When the (114) surface of Mg2Cd2Te3Se (P-4m2) is calculated with r²SCAN+rVV10, the surface energy is 0.4 J/m^2.
When the (100) facet of half-Heusler ZrRuTe is calculated with r2SCAN, the surface energy is 1.6 J/m^2.
When the (0001) facet of Hf6C (P-31m, No. 162) is calculated with LDA, the surface energy is 2.1 J/m^2.
We ran r²SCAN+rVV10 on the (110) facet of ordered MgTe0.25Se0.75 (P-43m, No. 215) and found that its surface energy is 0.6 J/m^2.